r2SCAN+rVV10 gives La4Bi2AsSe (P2/m) a reflectance at 450 nm of 36 %, a reflectance at 550 nm of 34 %, a reflectance at 633 nm of 32 % and a reflectance at 650 nm of 33 %.
r²SCAN gives Hf2Zr3N4 (P-3m1) a reflectance at 450 nm of 42 %, a reflectance at 550 nm of 53 %, a reflectance at 633 nm of 62 % and a reflectance at 650 nm of 65 %.
r²SCAN predicts that Zn6Ga5 (C2/m) has a reflectance at 450 nm of 86 %, a reflectance at 550 nm of 86 %, a reflectance at 633 nm of 85 % and a reflectance at 650 nm of 85 %.
r²SCAN gives ZrTiCu2 (Fm-3m) a reflectance at 450 nm of 43 %, a reflectance at 550 nm of 37 %, a reflectance at 633 nm of 47 % and a reflectance at 650 nm of 50 %.
r²SCAN predicts that Hf6ZnIn (P4/mmm) has a reflectance at 450 nm of 55 %, a reflectance at 550 nm of 62 %, a reflectance at 633 nm of 63 % and a reflectance at 650 nm of 62 %.
r²SCAN gives Hf2ZnSb (P21/m) a reflectance at 450 nm of 45 %, a reflectance at 550 nm of 45 %, a reflectance at 633 nm of 46 % and a reflectance at 650 nm of 46 %.
r²SCAN predicts that NiIr3B3 (R-3) has a reflectance at 450 nm of 45 %, a reflectance at 550 nm of 51 %, a reflectance at 633 nm of 54 % and a reflectance at 650 nm of 55 %.
r²SCAN gives Mg3Pt3In2 (P63/mcm) a reflectance at 450 nm of 60 %, a reflectance at 550 nm of 70 %, a reflectance at 633 nm of 77 % and a reflectance at 650 nm of 77 %.
r²SCAN gives Hf3Cu2 (I4/mmm) a reflectance at 450 nm of 51 %, a reflectance at 550 nm of 53 %, a reflectance at 633 nm of 57 % and a reflectance at 650 nm of 56 %.
r²SCAN predicts that AuInGa2 (P21/m) has a reflectance at 450 nm of 79 %, a reflectance at 550 nm of 78 %, a reflectance at 633 nm of 76 % and a reflectance at 650 nm of 76 %.
r²SCAN predicts that iron germanide (Pnma) has a reflectance at 450 nm of 48 %, a reflectance at 550 nm of 50 %, a reflectance at 633 nm of 54 % and a reflectance at 650 nm of 54 %.
r²SCAN predicts that VPtAl2 (P4/mmm) has a reflectance at 450 nm of 42 %, a reflectance at 550 nm of 43 %, a reflectance at 633 nm of 44 % and a reflectance at 650 nm of 46 %.
r²SCAN gives Sc2IrZn (P4/mmm) a reflectance at 450 nm of 46 %, a reflectance at 550 nm of 45 %, a reflectance at 633 nm of 46 % and a reflectance at 650 nm of 47 %.
r²SCAN gives Ca4AuGa (C2/c) a reflectance at 450 nm of 56 %, a reflectance at 550 nm of 63 %, a reflectance at 633 nm of 68 % and a reflectance at 650 nm of 68 %.
r2SCAN+rVV10 gives SrCaRhSi (R3m) a reflectance at 450 nm of 47 %, a reflectance at 550 nm of 49 %, a reflectance at 633 nm of 68 % and a reflectance at 650 nm of 66 %.
r²SCAN gives Mg2Ni3Sn2 (R3m) a reflectance at 450 nm of 37 %, a reflectance at 550 nm of 37 %, a reflectance at 633 nm of 49 % and a reflectance at 650 nm of 51 %.